Calculated properties

Compound & Case & Functional & Remark & Result \\
\hline
otherwise uncovered silicon (001) surface with 2×1 periodicity & reaction SiH2* → SiH* + H* (decomposition of an adsorbed fragment; the group's H moves to a surface Si atom that is bonded to its site) bridging neighbouring atoms of two dimers in one row (Si and Ge), 2.36 nm² cell & transition-state theory on RPBE//r2SCAN+rVV10 & r2SCAN+rVV10 missed its lab check on barriers; a state with two lone dangling bonds may have a lower, spin-polarized form & log k (base 10, s⁻¹), 400 °C 8.0; log k (base 10, s⁻¹), 600 °C 9.2; log k (base 10, s⁻¹), 800 °C 10.0; log k (base 10, s⁻¹), 1000 °C 10.5 \\
hydroxylated (101) surface of α-cristobalite SiO$_2$, 4.9 OH nm⁻², all single silanols & reaction O-H* + InMe3 → O-InMe2* + CH4 (first ligand exchange), 1.63 nm² cell & transition-state theory on rev-vdW-DF2//r2SCAN+rVV10 & r2SCAN+rVV10 missed its lab check on barriers & log₁₀ of the first-order rate constant for reaction from the adsorbed state, in s⁻¹, at 300 °C 8.0; log₁₀ of the first-order rate constant for reaction from the adsorbed state, in s⁻¹, at 400 °C 8.6 \\
Si(100)-(2×1), with one NH2 and one H on each dimer, and every NH2 on the same side of the row & reaction N-H* + SiH(NMe2)3 → N-SiH(NMe2)2* + HNMe2 (first ligand exchange), 1.18 nm² cell & transition-state theory on rev-vdW-DF2//r2SCAN+rVV10 & r2SCAN+rVV10 missed its lab check on barriers & log10 of the first-order rate constant in s⁻¹ for barrier crossing from the adsorbed state at 100 °C -2.8; log10 of the first-order rate constant in s⁻¹ for barrier crossing from the adsorbed state at 200 °C 0.2; log10 of the first-order rate constant in s⁻¹ for barrier crossing from the adsorbed state at 300 °C 2.2; log10 of the first-order rate constant in s⁻¹ for barrier crossing from the adsorbed state at 400 °C 3.6 \\
hydroxylated monoclinic HfO2(-111), with 2.3 terminal OH and 2.3 bridging OH per nm² & reaction O-SiMe2(NMe2)* + H2O → O-SiMe2(OH)* + HNMe2 (co-reactant's ligand exchange; following O-H* + SiMe2(NMe2)2 → O-SiMe2(NMe2)* + HNMe2; the grafted Si is bonded to one O of the surface), 1.31 nm² cell & transition-state theory on rev-vdW-DF2//r2SCAN+rVV10 & r2SCAN+rVV10 missed its lab check on barriers; a higher saddle may lie on the way; the barrier may be largely the molecule's release from another site & log₁₀ of the first-order rate constant for reaction from the adsorbed state, in s⁻¹, at 400 °C -3.0 \\
β-Si3N4(0001) with 6.0 NH2 and 6.0 NH per nm² & reaction N-H* + N-SiH(NMe2)2* → (N)2SiH(NMe2)* + HNMe2 (later ligand exchange; following N-H* + SiH(NMe2)3 → N-SiH(NMe2)2* + HNMe2; the grafted Si is bonded to one NH of the surface), 1.50 nm² cell & transition-state theory on r2SCAN+rVV10 & this method missed its lab check on barriers; a lower path may exist; may be largely strain & log k (base 10, s⁻¹), 100 °C -20.4; log k (base 10, s⁻¹), 200 °C -13.6; log k (base 10, s⁻¹), 300 °C -9.1; log k (base 10, s⁻¹), 400 °C -6.0 \\